{"compound": "Al2Co4NbTi", "space_group": "P-4m2", "system": "Ag on the Ti site, 1 out of 4", "method": "HSE12s", "density of states N(E) averaged over approximately E_F ± 0.4 eV [states/eV per atom]": 0.499}
{"compound": "Sc4IrCoNi2", "space_group": "R-3m", "system": "(11-20) surface, 4.4 Å film", "method": "BLYP", "calculated energy band gap [eV]": 0.00}
{"compound": "zinc blende aluminum phosphide", "space_group": "F-43m", "system": "Ir on the Al site, 1 out of 27", "method": "r2SCAN+D3(BJ)-ATM", "remark": "doubtful: it includes the strain energy of another functional's geometry", "substitution energy [eV]": 2.58}
{"compound": "Cs4Rb2SbBi", "space_group": "P-6m2", "system": "Ba on the Cs site (next to 1 Bi, 4 Cs, 3 Rb and 3 Sb), 1 out of 16", "method": "DFT-HSE06", "remark": "doubtful: it includes the strain energy of another functional's geometry", "substitution energy [eV]": -0.11}
{"compound": "Ti3Au5", "space_group": "P4/mmm", "system": "Nb substituting for Ti (next to 10 Au), 16.7% Nb", "method": "r2SCAN+SOC", "density of states N(E) averaged over approximately E_F ± 0.4 eV [states/eV per atom]": 0.628, "total spin moment per cell [μB]": 4.687, "highest spin magnetic moment among all atomic sites [μB]": 0.677, "maximum magnitude of the site-projected orbital moment [μB]": 0.050}
{"compound": "Al5Pd4Mn", "space_group": "P4/mmm", "method": "DFT-PBEsol", "density of states N(E) averaged over approximately E_F ± 0.2 eV [states/eV per atom]": 0.447, "spin polarization near E_F [%]": -31.81, "Voigt–Reuss–Hill shear modulus [GPa]": 63.61, "Hill-averaged Young's modulus [GPa]": 169.7, "C11 [GPa]": 215.4, "C12 [GPa]": 156.4}
{"compound": "Al3SbAs2", "space_group": "Imm2", "method": "DFT-PBEsol", "unit-cell parameter a [Å]": 4.129, "unit-cell edge length b [Å]": 12.39, "lattice parameter c [Å]": 5.840, "ρ_calc [g/cc]": 3.918, "average nearest-neighbor distance [Å]": 2.492, "average bond length from Sb to its 4 closest atoms [Å]": 2.642}
{"compound": "Al2NiPtCo2", "space_group": "P4mm", "method": "PBEsol+SOC", "total magnetic moment per atom [μB per atom]": 0.24}
{"compound": "calcium orthostannate (Ca2SnO4)", "space_group": "Pbam", "system": "P on the Sn site, 1 out of 4", "method": "r2SCAN+D3(BJ)-ATM", "substitution energy [eV]": 2.14}
{"compound": "Ni2Au3CuSn6", "space_group": "P-31m", "system": "(11-20) surface, 3.6 Å film", "method": "DFT-HSE06", "E_vac − E_F [eV]": 4.62}
{"compound": "ZrHfN2", "space_group": "Pmmn", "method": "DFT-PBEsol", "ΔE_f [eV atom⁻¹]": -1.98}
{"compound": "Cu3Si2", "space_group": "R-3m", "system": "(10-11) surface, 9.3 Å film", "method": "N12", "E_vac − E_F [eV]": 4.32}
{"compound": "Nb5Se4", "space_group": "I4/m", "system": "Mo on the Nb site (7-fold site), 1 out of 15", "method": "GFN1-xTB (tight binding)", "remark": "doubtful: this method may have relaxed the cell to another structure than the given one", "density of states N(E) averaged over approximately E_F ± 0.4 eV [states/eV per atom]": 1.441}
{"compound": "Zr3HfN4", "space_group": "P-6m2", "system": "neutral N-site vacancy (next to 6 Zr), cell size N_atoms = 32", "method": "rev-vdW-DF2", "density of states N(E) averaged over approximately E_F ± 0.4 eV [states/eV per atom]": 0.319}
{"compound": "Ni2CoRu", "space_group": "P-6m2", "system": "Cu on the Ru site, 25% Cu doping", "method": "DFT-PBEsol", "density of states N(E) averaged over approximately E_F ± 0.4 eV [states/eV per atom]": 1.300, "spin polarization near E_F [%]": -37.88, "total spin moment per cell [μB]": 11.88, "highest spin magnetic moment among all atomic sites [μB]": 1.775}
{"compound": "Sn2InTe3 (11-20)", "space_group": "P-3m1", "system": "thickness t = 6.6 Å", "method": "DFT-PBEsol", "E_vac − E_F [eV]": 4.44}
{"compound": "lanthanum aluminum germanide (LaAlGe)", "space_group": "P63/mmc", "system": "In on the Al site, 1 out of 12", "method": "DFT-r2SCAN", "unit-cell parameter a [Å]": 4.295, "lattice parameter c [Å]": 18.01, "mean distance between the dopant and its 3 nearest neighbours [Å]": 2.633, "atomic volume change ΔΩ/Ω_0 [%]": 1.101}
{"compound": "CuRu2O6", "space_group": "P42/mnm", "system": "neutral Cu-site vacancy, cell size N_atoms = 36", "method": "GAM", "density of states N(E) averaged over approximately E_F ± 0.4 eV [states/eV per atom]": 0.604}
{"compound": "Ni2LiSi", "space_group": "Fm-3m", "system": "Ge on the Si site, 1 out of 8", "method": "DFT-HSE06", "substitution energy [eV]": 0.53}
{"compound": "CaNiSiGe2", "space_group": "I4mm", "system": "(100) surface, 8.4 Å film", "method": "vdW-DF-cx", "density of states N(E) averaged over approximately E_F ± 0.2 eV [states/eV per atom]": 0.449}
{"compound": "strontium stannate (SrSnO3)", "space_group": "Imma", "system": "Ge on the Sn site, 1 out of 6", "method": "WC", "remark": "doubtful: it includes the strain energy of another functional's geometry", "substitution energy [eV]": 0.18}
{"compound": "CoVTa", "space_group": "P4/nbm", "method": "DFT-HSE06", "ΔE_f [eV atom⁻¹]": 0.08}
{"compound": "Cu2BaSi", "space_group": "C2/m", "method": "PBEsol+D3(BJ)", "calculated energy band gap [eV]": 0.00}
{"compound": "CoRuScP2", "space_group": "I-4m2", "method": "DFT-r2SCAN", "unit-cell parameter a [Å]": 3.799, "lattice parameter c [Å]": 9.421, "ρ_calc [g/cc]": 6.521, "average nearest-neighbor distance [Å]": 2.379, "shortest interatomic distance d_min [Å]": 2.225}
{"compound": "RuCs2O2Cl4", "space_group": "I4/mmm", "method": "DFT-HSE06", "cell volume per atom [A^3/atom]": 30.7}
{"compound": "ZrTiVN3", "space_group": "P3m1", "system": "C substituting for N (next to 3 V and 3 Zr), 8.33% C", "method": "LAK", "remark": "doubtful: the cells may differ in a second way, such as a distortion that only some of them made, so their differences needn't come from the stated change", "density of states N(E) averaged over approximately E_F ± 0.4 eV [states/eV per atom]": 0.470}
{"compound": "MoTa2N3", "space_group": "P-62m", "system": "neutral N-site vacancy, vs. pure elements, 36 atoms/cell", "method": "PET-OMat-S (machine-learned potential)", "formation energy E_f [eV]": 2.56}
{"compound": "Hf3Ru2Ir", "space_group": "P4/mmm", "method": "PET-OMat-S (machine-learned potential)", "ΔE_f [eV atom⁻¹]": -0.83}
{"compound": "AlFeCrHf", "space_group": "F-43m", "system": "Ni on the Fe site, 1 out of 8", "method": "DFT-r2SCAN", "remark": "doubtful", "total spin moment per cell [μB]": 26, "highest spin magnetic moment among all atomic sites [μB]": 3.351}
{"compound": "CaAg2Ga2", "space_group": "I4/mmm", "method": "v2-sregTM", "density of states N(E) averaged over approximately E_F ± 0.4 eV [states/eV per atom]": 0.490}
{"compound": "PtLaSi", "space_group": "Fdd2", "method": "DFT-r2SCAN", "unit-cell parameter a [Å]": 6.040, "unit-cell edge length b [Å]": 6.044, "lattice parameter c [Å]": 14.60, "ρ_calc [g/cc]": 9.024, "average nearest-neighbor distance [Å]": 2.695, "average bond length from Pt to its 3 closest atoms [Å]": 2.450}
{"compound": "Cd3Zn2SSe4", "space_group": "R3m", "system": "(11-20) surface, 6.2 Å film", "method": "DFT-PBEsol", "ionization potential [eV]": 5.69}